Task: estimate the HSE06+D3 result for arsenic triselenide (As<sub>2</sub>Se<sub>3</sub>) in C2/m.
Answer: mean bond length at the As site for 3-fold coordination 2.493 angstrom